Computed values

Calculations on In4Se3S [Cm, No. 8] with r2SCAN+D4 yield an enthalpy of formation of -0.7 eV per atom. With SevenNet-l3i5 (machine-learned potential), we obtain for Mo3Ta2Nb [Cmm2, No. 35] a bulk modulus B_0 of 219 GPa. Calculations on SiGeCl4 [Pmn21, No. 31] (+2% (100) biaxial strain) with HISS yield a calculated band gap of 3.2 eV. Calculations on TaZr3N4 [Pmm2, No. 25] with r2SCAN+SOC yield an atomic volume of 12 Å3/atom. With PBEsol, we obtain for LaCo2SiGe [I4mm] (remark: without LO-TO splitting) a highest Γ-point phonon frequency of 385 1/cm. With BLYP+U, we obtain for Be3PbS3Se [P3m1] an elastic stiffness c11 of 111.1 GPa, an elastic stiffness c12 of 32.69 GPa, an elastic stiffness c13 of 25.83 GPa, an elastic stiffness c33 of 104.0 GPa and an elastic stiffness c44 of -211.2 GPa. With PBEsol+SOC, we obtain for InHf4GeN2 [P-6m2, No. 187] an electronic DOS in a window of about ±0.2 eV centered on the Fermi energy of 0.383 states/eV per atom. With HSE06, we obtain for Ag2PtPd3S6 [P-3m1, No. 164] (under an applied pressure of 8 GPa) a calculated band gap of 1.0 eV.